VTi<sub>3</sub>C<sub>2</sub>Ge<sub>2</sub> (P3m1, No. 156) / PBEsol / resistivity at 300 K: 29.1 μΩ cm
GaZn<sub>2</sub>Zr<sub>2</sub>Ge (P-6m2, No. 187) / PBEsol / density of states within about 0.2 eV of the Fermi level: 0.276 states/eV per atom / Drude plasma energy (mean over directions): 3.636 eV / Drude plasma energy (in the basal plane): 2.035 eV / Drude plasma energy (along c): 5.601 eV / resistivity times mean free path, ρλ (mean over directions): 22.57 10⁻¹⁶ Ω m² / resistivity times mean free path, ρλ (in the basal plane): 59.90 10⁻¹⁶ Ω m²